According to r2SCAN+U, Bi5Fe2O12 (C2/m) has a net moment per magnetic atom with spins free to turn of 4.50 μB. According to r2SCAN+U, double perovskite barium manganese tungstate (Fm-3m) has a net moment per magnetic atom with spins free to turn of 0.00 μB. At the r2SCAN+U level, orthorhombic CaMoO3 shows a net moment per magnetic atom with spins free to turn of 0.00 μB. According to r2SCAN+U, 3R-silver iron oxide has a net moment per magnetic atom with spins free to turn of 0.00 μB. According to r2SCAN, TlCrO3 (Pnma) has a net moment per magnetic atom with spins free to turn of 0.00 μB. At the r2SCAN+U level, RbNa2FeO3 (Pnma) shows a net moment per magnetic atom with spins free to turn of 0.00 μB. At the r2SCAN+U level, Fe7O8 (P-1) shows a net moment per magnetic atom with spins free to turn of 0.00 μB.